DFT results

crystal	symmetry	case	experiment	theory	result
AlGa2BP4	Cm	-	-	r2SCAN meta-GGA	volumetric mass density 3.481 g/cm³; mean nearest-neighbour (NN) spacing 2.173 Å; a-axis length 12.24 Å; b 3.683 Å; c-axis lattice parameter 6.463 Å; angle β between the conventional lattice vectors a and c 99.48 deg
ScH2F	P4/mmm	-	-	r2SCAN meta-GGA	volumetric mass density 1.809 g/cm³; mean nearest-neighbour (NN) spacing 1.957 Å; a-axis length 3.877 Å; c-axis lattice parameter 4.029 Å; average Sc-site bond length (4 nearest neighbors) 1.938 Å
In6BP5As2	I4mm	-	-	r2SCAN meta-GGA	volumetric mass density 5.697 g/cm³; mean nearest-neighbour (NN) spacing 2.486 Å; a-axis length 3.831 Å; c-axis lattice parameter 39.89 Å; average B-site bond length (6 nearest neighbors) 2.442 Å
InSbPAs	Pmm2	-	-	DFT (PBEsol)	volumetric mass density 6.363 g/cm³; mean nearest-neighbour (NN) spacing 2.721 Å; a-axis length 3.981 Å; b 5.551 Å; c-axis lattice parameter 4.045 Å; average Sb-site bond length (4 nearest neighbors) 2.741 Å
GeSn2ZnO4	P4/nmm	-	-	rVV10	volumetric mass density 5.593 g/cm³; mean nearest-neighbour (NN) spacing 2.135 Å; a-axis length 3.857 Å; c-axis lattice parameter 17.54 Å; average Ge-site bond length (4 nearest neighbors) 2.165 Å
Pb3PtSe2Te2	Pm	-	-	r2SCAN meta-GGA	volumetric mass density 8.304 g/cm³; mean nearest-neighbour (NN) spacing 2.755 Å; a-axis length 4.547 Å; b 4.670 Å; c-axis lattice parameter 11.64 Å; angle β between the conventional lattice vectors a and c 95.78 deg
ZnCdSSe	P3m1	-	-	DFT (PBEsol)	volumetric mass density 5.082 g/cm³; mean nearest-neighbour (NN) spacing 2.438 Å; a-axis length 4.049 Å; c-axis lattice parameter 13.29 Å; average Cd-site bond length (4 nearest neighbors) 2.525 Å
AlTlPAs	P3m1	-	-	DFT (PBEsol)	volumetric mass density 5.639 g/cm³; mean nearest-neighbour (NN) spacing 2.492 Å; a-axis length 4.101 Å; c-axis lattice parameter 6.819 Å; average Tl-site bond length (4 nearest neighbors) 2.610 Å
wurtzite InAs	P63mc	-	a = 4.274 Å (wurtzite); InAs (cubic, F-43m): density = 5.667 g/cm³ (300 K)	DFT-LDA	volumetric mass density 5.736 g/cm³; mean nearest-neighbour (NN) spacing 2.611 Å; a-axis length 4.257 Å; c-axis lattice parameter 7.000 Å; average As-site bond length (4 nearest neighbors) 2.613 Å
InScGaAlSe6	R3	-	-	DFT (PBEsol)	volumetric mass density 5.350 g/cm³; mean nearest-neighbour (NN) spacing 2.563 Å; a-axis length 6.605 Å; c-axis lattice parameter 18.00 Å; average distance from the Se site to the atoms in its nearest-neighbour shell 2.621 Å
ReTi3S8	P-6m2	-	-	PBE+D3(BJ)	volumetric mass density 4.520 g/cm³; mean nearest-neighbour (NN) spacing 2.412 Å; a-axis length 3.276 Å; c-axis lattice parameter 23.17 Å; average Ti-site bond length (6 nearest neighbors) 2.419 Å
Cd4MgS4Se	R3m	-	-	DFT (PBEsol)	volumetric mass density 4.515 g/cm³; mean nearest-neighbour (NN) spacing 2.515 Å; a-axis length 4.140 Å; c-axis lattice parameter 50.63 Å; average Cd-site bond length (4 nearest neighbors) 2.550 Å
cubic perovskite SnPbO3	-	-	SnPbO3 (phase not stated): density = 8.1 g/cm³	DFT (PBE)	volumetric mass density 8.838 g/cm³; mean nearest-neighbour (NN) spacing 2.234 Å; a-axis length 4.126 Å; average Pb-site bond length (12 nearest neighbors) 2.918 Å
PtAl	P4/mmm	-	PtAl (P213): density = 12.8 g/cm³ (X-ray)	DFT (PBEsol)	volumetric mass density 12.89 g/cm³; mean nearest-neighbour (NN) spacing 2.658 Å; a-axis length 3.189 Å; c-axis lattice parameter 2.813 Å; average Al-site bond length (10 nearest neighbors) 2.689 Å
Co3MgO4	Pm	-	-	DFT (PBEsol)	volumetric mass density 4.984 g/cm³; mean nearest-neighbour (NN) spacing 1.910 Å; a-axis length 5.065 Å; b 3.165 Å; c-axis lattice parameter 5.511 Å; angle β between the conventional lattice vectors a and c 90.73 deg
Pb2CoMnGd2	P-4m2	-	-	DFT (PBEsol)	volumetric mass density 10.30 g/cm³; mean nearest-neighbour (NN) spacing 2.819 Å; a-axis length 4.448 Å; c-axis lattice parameter 6.866 Å; average Gd-site bond length (10 nearest neighbors) 3.151 Å
ZrSi5C4Ge2	P3m1	-	-	DFT (PBEsol)	volumetric mass density 4.194 g/cm³; mean nearest-neighbour (NN) spacing 1.983 Å; a-axis length 3.276 Å; c-axis lattice parameter 18.11 Å; average Zr-site bond length (3 nearest neighbors) 2.121 Å
CaTiO3	R-3	-	CaTiO3 (Pnma): density = 4.02 g/cm³ (ceramic, fired body)	DFT (PBE)	volumetric mass density 3.631 g/cm³; mean nearest-neighbour (NN) spacing 1.972 Å; a-axis length 5.331 Å; c-axis lattice parameter 15.16 Å; average Ca-site bond length (6 nearest neighbors) 2.370 Å
MoTi2CN2	Imm2	-	-	DFT (PBEsol)	volumetric mass density 6.642 g/cm³; mean nearest-neighbour (NN) spacing 2.098 Å; a-axis length 3.005 Å; b 4.245 Å; c-axis lattice parameter 9.082 Å; average Mo-site bond length (6 nearest neighbors) 2.157 Å
HfAl2SrO6	Imm2	-	-	DFT (PBEsol)	volumetric mass density 6.726 g/cm³; mean nearest-neighbour (NN) spacing 1.954 Å; a-axis length 5.311 Å; b 7.422 Å; c-axis lattice parameter 5.212 Å; average Sr-site bond length (12 nearest neighbors) 2.667 Å
Ce2GaSb4As	Cmmm	-	-	DFT (PBEsol)	volumetric mass density 8.029 g/cm³; mean nearest-neighbour (NN) spacing 3.093 Å; a-axis length 6.244 Å; b 19.36 Å; c-axis lattice parameter 6.239 Å
ScYSi2O7	C2	-	-	DFT (PBE)	volumetric mass density 3.654 g/cm³; mean nearest-neighbour (NN) spacing 1.741 Å; a-axis length 6.750 Å; b 8.776 Å; c-axis lattice parameter 4.735 Å; angle β between the conventional lattice vectors a and c 101.9 deg
Co3VN	Pm-3m	+1% biaxial strain parallel to (001)	-	DFT (PBE)	volumetric mass density 7.512 g/cm³; mean nearest-neighbour (NN) spacing 2.034 Å; shortest N nearest-neighbour distance 1.863 Å; first-shell N bond distance (max.) 1.893 Å; out-of-plane strain ε_⊥ for the (001) orientation -0.640 %
IrCo3	Pmm2	-	-	DFT (PBE)	volumetric mass density 12.82 g/cm³; mean nearest-neighbour (NN) spacing 2.528 Å; a-axis length 2.610 Å; b 4.130 Å; c-axis lattice parameter 4.432 Å; average Co-site bond length (12 nearest neighbors) 2.564 Å
Al5AgTe8	F-43m	-	-	DFT (PBE)	volumetric mass density 5.214 g/cm³; mean nearest-neighbour (NN) spacing 2.730 Å; a-axis length 11.72 Å; average Te-site bond length (4 nearest neighbors) 2.802 Å
zinc-blende CdTe	F-43m	-2.4% uniaxial strain parallel to [110]	unstrained CdTe (cubic, F-43m): density = 5.86 g/cm³	r2SCAN meta-GGA	volumetric mass density 5.700 g/cm³; mean nearest-neighbour (NN) spacing 2.829 Å; shortest Cd nearest-neighbour distance 2.829 Å; first-shell Cd bond distance (max.) 2.836 Å; mean ε_trans 0.797 %
MnZnCaO4	I4mm	-	-	DFT (PBEsol)	volumetric mass density 4.963 g/cm³; mean nearest-neighbour (NN) spacing 1.896 Å; a-axis length 3.642 Å; c-axis lattice parameter 11.32 Å; average distance from the Zn site to the atoms in its nearest-neighbour shell 1.925 Å
Zr4C3N	Pm-3m	-	-	DFT (PBEsol)	volumetric mass density 6.884 g/cm³; mean nearest-neighbour (NN) spacing 2.321 Å; a-axis length 4.643 Å; average Zr-site bond length (6 nearest neighbors) 2.321 Å
In	Im-3m	-	In (A6, I4/mmm): density = 7.31 g/cm³ (298 K)	DFT (PBEsol)	volumetric mass density 7.364 g/cm³; mean nearest-neighbour (NN) spacing 3.228 Å; a-axis length 3.727 Å; average In-site bond length (8 nearest neighbors) 3.228 Å
Mg5S3Se2	R3m	-	-	DFT (PBEsol)	volumetric mass density 2.609 g/cm³; mean nearest-neighbour (NN) spacing 2.469 Å; a-axis length 4.084 Å; c-axis lattice parameter 49.66 Å; average Mg-site bond length (4 nearest neighbors) 2.496 Å
Mo3Ag	Pm-3n	-	-	DFT-LDA	volumetric mass density 10.79 g/cm³; mean nearest-neighbour (NN) spacing 2.552 Å; a-axis length 4.957 Å; average Ag-site bond length (12 nearest neighbors) 2.771 Å
CuAc4HgGe2	R-3m	-	-	r2SCAN meta-GGA	volumetric mass density 9.170 g/cm³; mean nearest-neighbour (NN) spacing 3.304 Å; a-axis length 5.510 Å; c-axis lattice parameter 27.22 Å; average Cu-site bond length (14 nearest neighbors) 3.579 Å